Simulation summary

compound	symmetry	case	functional	remark	result
anatase O2Ti	I41/amd	hydrogen at an interstitial site adjacent to nitrogen incorporated on the oxygen sublattice, charge 0, Cs symmetry, local vibrational mode: the 2nd highest of 2, a bend or wag of H across its bond to N	PBEsol at r2SCAN's lattice	may lie within the host's longitudinal optical band	harmonic wavenumber 859 cm-1
amorphous SiO2 with 4.1 OH per nm²	-	band of the torsion of CH3 bonded to C (mixed with the skeletal bend at Hf bonded to three N and O; 2 modes per cell) at the reacting site after the step O-H* + Hf(NEtMe)4 → O-Hf(NEtMe)3* + HNEtMe, 1.5 nm² cell	rev-vdW-DF2	such values missed their lab check in r2SCAN+rVV10; one small patch, and a learned potential made the glass; the product may have lower forms; less sure, as it couples to atoms that were held	harmonic wavenumber (intensity-weighted mean) 303 cm-1
gaseous AsF2Cl	-	name: chlorodifluoroarsine	ωB97X-D3(BJ)	-	harmonic wavenumber (mode 1 of 6 in ascending order) 204 cm-1; harmonic wavenumber (mode 2 of 6 in ascending order) 238 cm-1; harmonic wavenumber (mode 3 of 6 in ascending order) 301 cm-1; harmonic wavenumber (mode 4 of 6 in ascending order) 438 cm-1; harmonic wavenumber (mode 5 of 6 in ascending order) 699 cm-1; harmonic wavenumber (mode 6 of 6 in ascending order) 726 cm-1
4H-CSi	-	carbon self-interstitial adjacent to magnesium incorporated on the silicon sublattice, 4H polytype, charge 0, C1 symmetry, local vibrational mode: the highest of 2, mainly a stretch of C-C	RPBE at r2SCAN's lattice	the structure may be metastable in r2SCAN	harmonic wavenumber 1892 cm-1
gaseous ZrCl3⁻	-	singlet, anion of: zirconium trichloride	ωB97X-D3(BJ)	a ground state's spin is unsure	harmonic wavenumber (mode 2 of 6 in ascending order) 69 cm-1; harmonic wavenumber (mode 3 of 6 in ascending order) 80 cm-1; harmonic wavenumber (mode 4 of 6 in ascending order) 290 cm-1; harmonic wavenumber (mode 5 of 6 in ascending order) 332 cm-1; harmonic wavenumber (mode 6 of 6 in ascending order) 360 cm-1
β-Si3N4(0001) functionalized with NH2 at 6.0/nm² and NH at 6.0/nm²	-	band of the antisymmetric N-H stretch of NH2 bonded to Si (one mode per cell) at the reacting site before the step N-HfCl3* + NH3 → N-HfCl2(NH2)* + HCl (earlier: HfCl4 binds at N-H and loses Cl as HCl), cell covering 1.5 square nanometres	r2SCAN+rVV10	such values missed their lab check in r2SCAN+rVV10	harmonic wavenumber 3641 cm-1; anharmonic wavenumber (Morse estimate) 3483 cm-1; harmonic wavenumber with D in place of H 2684 cm-1
bare Si(001)-2×1	-	band of the wag of GeH2 bonded to Ge and Si (one mode per cell) at the reacting site after the step Ge2H6(g) → Ge2H5* + H* (at neighbouring atoms of two dimers in one row (bare Si and bare Si)), cell covering 2.4 square nanometres	r2SCAN+rVV10	the product may have lower forms	harmonic wavenumber 598 cm-1; harmonic wavenumber with D in place of H 430 cm-1
gaseous AuF3	-	name: gold trifluoride	ωB97X-D3(BJ)	-	harmonic wavenumber (mode 1 of 6 in ascending order) 149 cm-1; harmonic wavenumber (mode 2 of 6 in ascending order) 217 cm-1; harmonic wavenumber (mode 3 of 6 in ascending order) 217 cm-1; harmonic wavenumber (mode 4 of 6 in ascending order) 631 cm-1; harmonic wavenumber (mode 5 of 6 in ascending order) 650 cm-1; harmonic wavenumber (mode 6 of 6 in ascending order) 667 cm-1
hydroxylated α-Al2O3(0001) surface with 15.3 bridging OH groups per nm²	-	band of the bend of OH bonded to two Al (the 3rd highest in wavenumber of 3 such; one mode per cell) at the reacting site before the step O-H* + MoOCl4 → O-MoOCl3* + HCl, cell covering 1.4 square nanometres	r2SCAN+rVV10	such values missed their lab check in r2SCAN+rVV10; less sure, as it couples to atoms that were held	harmonic wavenumber 755 cm-1; harmonic wavenumber with D in place of H 604 cm-1
beta-Ga2O3	C2/m	oxygen self-interstitial adjacent to titanium incorporated on the gallium sublattice, charge +1, at a 6-fold site of Ga and a 3-fold site of O, C1 symmetry, local vibrational mode: the only one, mainly a stretch of O-O	RPBE at r2SCAN's lattice	its lab check passed, but had no case like this	harmonic wavenumber 814 cm-1
hydroxylated (10-10) facet of hexagonal wurtzite ZnO holding 3.0 H2O molecules per nm² alongside 3.0 terminal and 3.0 bridging OH groups per nm²	-	band of the torsion of OH2 bonded to Zn (mixed with the bend of OH bonded to Zn; 4 modes per cell), cell covering 1.3 square nanometres	GGA-PBEsol	such values missed their lab check in r2SCAN+rVV10	harmonic wavenumber (intensity-weighted mean) 845 cm-1
monoclinic HfO2	P21/c	nitrogen at an interstitial site adjacent to titanium incorporated on the hafnium sublattice, charge +1, C1 symmetry, local vibrational mode: the only one	PBEsol at r2SCAN's lattice	its lab check passed, but had no case like this	harmonic wavenumber 904 cm-1